Calculated properties

crystal, symmetry, case, functional, remark, formation energy [eV]
Ga3Al3P5Sb, P3m1, "neutral phosphorus vacancy (site 1 of 5), 36-atom cell, μ_i = μ_i(pure element)", r²SCAN+SOC, doubtful: it includes the strain energy of another functional's geometry, 4.48
Pd7InSb2, I4/mmm, "neutral antimony vacancy, 30-atom cell, μ_i = μ_i(pure element)", r²SCAN+SOC, doubtful: it includes the strain energy of another functional's geometry, 2.98
Hf3ZrIn3, P63/m, "neutral native zirconium interstitial, 28-atom cell, μ_i = μ_i(pure element)", r2SCAN meta-GGA, -, 4.02
Ti2RhPtGa2, P-6m2, "neutral titanium vacancy, 36-atom cell, μ_i = μ_i(pure element)", OFR2, doubtful: it includes the strain energy of another functional's geometry, 2.37
Ba6PtS5, C2/m, "neutral sulfur vacancy (site 3 of 3), 36-atom cell, μ_i = μ_i(pure element)", DFT-LDA, doubtful: it includes the strain energy of another functional's geometry, 5.29
TaRuB, Pmma, "neutral tantalum vacancy (11-fold site), 36-atom cell, μ_i = μ_i(pure element)", DFT (PBEsol), -, 3.84
Pd9CuIn2, P4/mmm, "neutral copper on the indium site, 24-atom cell, μ_i = μ_i(pure element)", DFT (PBEsol), -, 1.70
ScZrCu4Ga2, P-6m2, "neutral Sc-on-Ga antisite, 32-atom cell, from the pure elements", MACE-MPA-0 (machine-learned potential), -, 1.27
UNi4Al, F-43m, "neutral nickel on the aluminum site, 24-atom cell, μ_i = μ_i(pure element)", AM05, doubtful: it includes the strain energy of another functional's geometry, 0.06
InGa3Al2As6, P1, "neutral arsenic vacancy (site 6 of 6), 24-atom cell, μ_i = μ_i(pure element)", HSE06 hybrid DFT, doubtful: it includes the strain energy of another functional's geometry, 3.97
Cs3RhF6, R-3, "neutral fluorine vacancy, 30-atom cell, μ_i = μ_i(pure element)", DFT (PBEsol), -, 4.33
YPdAs, P31m, "neutral arsenic vacancy (next to 3 Pd and 6 Y), 27-atom cell, μ_i = μ_i(pure element)", r2SCAN meta-GGA, -, 4.41